Calculated properties

Task: estimate the DFT-LDA result for SnZnCuNaSe4 (No. 82) (remark: doubtful: the gap is so narrow that the bands may be crossed or inverted).
Answer: theoretical electronic band gap 0.1 eV

Task: estimate the PBEsol on HSE06 bands + SOC result for ordered Sc0.5Al0.5N (No. 166) (external pressure of 12 GPa) (remark: doubtful).
Answer: direction-averaged μe at 300 K 675.0 cm² V⁻¹ s⁻¹ and c-axis electron mobility at 300 K 722.2 cm² V⁻¹ s⁻¹

Task: estimate the RPA@r²SCAN result for intermetallic Hf2MoPd (No. 123).
Answer: heat of formation -0.4 eV per atom

Q: What does DFT (PBEsol) give for the barium manganese nickel antimonide BaMnNiSb2 (No. 22)?
A: The density of states within about 0.4 eV of the Fermi energy is 0.656 states/eV per atom, the spin polarisation in the vicinity of the Fermi level is -5.31 %, the highest Gamma-point phonon wavenumber of the calculated cell is 238.4 cm⁻¹ and the maximum site-projected spin moment is 3.297 μB.

Q: What does HSE06 hybrid DFT give for intermetallic YPdIn (No. 189)?
A: The theoretical electronic band gap is 0.0 eV.

Task: estimate the rev-vdW-DF2 result for Ti2Pd3 (C2/m).
Answer: theoretical electronic band gap 0.0 eV

Q: What does MS-PBEl give for the barium copper arsenide BaCu4As2 (No. 65) (biaxial ε∥ = +1.2%, (100) plane)?
A: The density of states within about 0.2 eV of the Fermi energy is 0.363 states/eV per atom.

Q: What does DFT-LDA give for the niobium tungsten sulfide Nb3WS8 (No. 12) (remark: doubtful: it includes the strain energy of another functional's geometry)?
A: The NbS2–WS2 mixing energy (P-3m1 endmembers as reference) is -3.016 meV atom⁻¹.

In experiments on V2O3 (R-3c), the ordered moment is 1.2 μB (for V).
Task: estimate the mBEEF result for karelianite (vanadium trioxide).
Answer: density of states within about 0.2 eV of the Fermi energy 0.582 states/eV per atom, spin polarisation in the vicinity of the Fermi level 99.97 % and maximum site-projected spin moment 1.958 μB

Task: estimate the HSE06 hybrid DFT result for CdSnSe2 (P4/mmm).
Answer: density of states within about 0.4 eV of the Fermi energy 0.128 states/eV per atom

Task: estimate the PBEsol+DMFT result for ferrous sulfide (No. 194).
Answer: highest long-lived on-site d-electron moment in the paramagnetic (PM) phase 0.481 μB, largest instantaneous d-shell magnetic moment 1.723 μB and quasiparticle mass enhancement 1.626

Task: estimate the DFT (PBEsol) result for KY2F7 (Cmmm) (remark: without LO-TO splitting).
Answer: highest optical phonon frequency at Γ 508 cm⁻¹

Q: What does DFT (PBEsol) give for the barium palladium arsenide Ba3PdAs4 (No. 71)?
A: The density of states within about 0.2 eV of the Fermi energy is 0.325 states/eV per atom, the VRH shear modulus G is 21.37 GPa, the E_VRH is 56.05 GPa, the polycrystalline Poisson's ratio ν (Hill average) is 0.312, the longitudinal acoustic velocity (polycrystalline average) is 3.676 km s⁻¹ and the shear sound speed (polycrystalline) is 1.923 km s⁻¹.

Task: estimate the DFT (PBEsol) result for intermetallic V8CrW3 (No. 12).
Answer: theoretical electronic band gap 0.0 eV

Task: estimate the DFT-LDA result for intermetallic Nb3Ru4Mo (No. 123) (at the lattice parameters of Nb3W4Mo).
Answer: density of states within about 0.2 eV of the Fermi energy 1.619 states/eV per atom

Q: What does HSE06 hybrid DFT give for intermetallic PdPtSn4 (No. 123)?
A: The density of states within about 0.2 eV of the Fermi energy is 0.247 states/eV per atom, the VRH shear modulus G is 29.53 GPa, the E_VRH is 80.72 GPa, the elastic stiffness constant C11 is 142.1 GPa, the elastic stiffness constant C12 is 83.81 GPa and the elastic stiffness constant C13 is 77.40 GPa.

Task: estimate the DFT (PBEsol) result for InB4N5 (No. 119).
Answer: total (electronic + ionic) dielectric constant 12

Task: estimate the r2SCAN meta-GGA result for GeSi2 (No. 119) (biaxial ε∥ = -3%, (001) plane).
Answer: theoretical smallest valence-to-conduction band gap at the same k-point 0.924 eV

Q: What does DFT (PBEsol) give for intermetallic HfVW2 (No. 216) (at the lattice parameters of NbVW2)?
A: The intrinsic resistivity at 300 K is 10 μΩ·cm.

Task: estimate the r²SCAN+SOC result for the francium lutetium selenide FrLuSe2 (No. 166).
Answer: volume 32 Å^3/atom

Q: What does optB88-vdW give for TiZrSn2S4Se4 (No. 12)?
A: The volume is 24 Å^3/atom.

Q: What does r2SCAN meta-GGA give for the tantalum tungsten vanadium carbide Ta2WVC4 (No. 38)?
A: The volume is 11 Å^3/atom.

Q: What does r²SCAN+D3(BJ) give for AlTe (R3m)?
A: The volume is 31 Å^3/atom.

Q: What does TM give for the chromium molybdenum vanadium nitride Cr2MoVN4 (No. 156) (biaxial ε∥ = +0.8%, (0001) plane)?
A: The density of states within about 0.2 eV of the Fermi energy is 0.542 states/eV per atom, the total energy per atom referenced to zero strain is 2.296 meV atom⁻¹ and the average of the two in-plane principal stresses (tension taken as positive) is 5.474 GPa.

Task: estimate the HSE12s result for Si3CGe2 (No. 119) (remark: without LO-TO splitting).
Answer: highest optical phonon frequency at Γ 616 cm⁻¹

Q: What does PET-OMat-S (machine-learned potential) give for BiMg2AsP2 (No. 1)?
A: The heat of formation is -0.2 eV per atom.

Q: What does HSE06 hybrid DFT give for Ga2B3P5 (No. 44)?
A: The electron effective mass is 0.31 m_0.

Q: What does SCAN give for Ba2MgCu (R3m) (on the lattice of Ba2MgPd)?
A: The density of states within about 0.2 eV of the Fermi energy is 0.847 states/eV per atom and the mean carrier speed at the Fermi energy is 3.706 10⁵ m/s.

Q: What does r2SCAN meta-GGA give for magnesium boronitride (No. 176)?
A: The electron effective mass is 0.33 m_0.

Q: What does MACE-MPA-0 (machine-learned potential) give for the tin titanium oxide SnTi2O (No. 65)?
A: The volume is 16 Å^3/atom.

Task: estimate the r2SCAN meta-GGA result for γ′-AlPt3 (uniaxial strain ∥ [111]: -2.25%).
Answer: density of states within about 0.2 eV of the Fermi energy 0.634 states/eV per atom, mean carrier speed at the Fermi energy 4.059 10⁵ m/s, total energy per atom referenced to zero strain 7.601 meV atom⁻¹ and uniaxial stress (+ tensile, − compressive) -7.425 GPa

Q: What does TPSSh give for Rb4RuO4 (C2/m)?
A: The theoretical electronic band gap is 1.4 eV.